DFT results

PET-MAD-S 1.6 (machine-learned potential) run on RuB2-type osmium diboride, neutral missing Os atom, 24-atom simulation cell, Os-rich chemical potentials finished: formation energy = 3.76 eV
r2SCAN+rVV10 run on In3Ga2Sb2As3 (Cm, No. 8), neutral interstitial H atom, 30-atom simulation cell, with respect to the elemental phases (remark: doubtful: it includes the strain energy of another functional's geometry) finished: formation energy = 0.76 eV
DFT-PBEsol run on CdHgS2 (Cm, No. 8), neutral Hg self-interstitial, (10-10) biaxial strain ε = -2.4%, 32-atom cell, relative to the pure elements finished: formation energy = 1.76 eV
DFT-PBEsol run on zinc-blende SiGe (F-43m, No. 216), neutral Ge-on-Si antisite, 32-atom simulation cell, Si-rich chemical potentials (remark: doubtful) finished: formation energy = -0.09 eV
MACE-MPA-0 (machine-learned potential) run on 1T-titanium(IV) selenide (P-3m1, No. 164), neutral Se self-interstitial, 27-atom simulation cell, Ti-rich chemical potentials (remark: doubtful: it includes the strain energy of another functional's geometry) finished: formation energy = 4.42 eV
PBE+D3 run on InGaAlAs3 (P1), neutral As vacancy (site 1 of 6), 24-atom cell, from the pure elements (remark: doubtful: it includes the strain energy of another functional's geometry) finished: formation energy = 2.85 eV
DFT-PBE run on GaAl6As7 (Cm, No. 8), neutral missing As atom (site 6 of 7), 42-atom simulation cell, with respect to the elemental phases finished: formation energy = 3.94 eV
MACE-MPA-0+D3(BJ) (machine-learned potential) run on Bi2Sb2Se3Te3 (P-1, No. 2), neutral Bi-on-Sb antisite, 30-atom simulation cell, with respect to the elemental phases finished: formation energy = -0.27 eV